## (110) monoclinic Y4CTe2 surface (C2/m, No. 12), 10.9 Å film
DFT (PBEsol) results
surface energy: 1.10 J/m²

## wurtz-stannite HgCu2SiS4, Te incorporated on the Cu sublattice, 1 in 8
DFT (PBEsol) results
substitution energy: 2.42 eV